{"formula": "initially bare Cu(111), then modified (added Cl: 9.1 per nm²)", "case": "recoil ejection of CuCl from the surface, kick along the outward normal to the group CuCl as a whole with ligands that it shared with its neighbours, which has 9 Cu-Cu, 2 Cu-Cl and 2 Cl-Cu bonds to the surface and whose Cu lies 1.60 Å below the highest atom, 0.66 nm² cell at 0 K, one trajectory after a recoil of 5.297 eV", "xc": "r²SCAN molecular dynamics", "instantaneous restoring force experienced by the CuCl moiety at time 150.13 fs [eV/Å]": 0.91, "instantaneous restoring force experienced by the CuCl moiety at time 181.39 fs [eV/Å]": 0.94, "instantaneous restoring force experienced by the CuCl moiety at time 221.58 fs [eV/Å]": 0.69, "instantaneous restoring force experienced by the CuCl moiety at time 270.7 fs [eV/Å]": 0.33}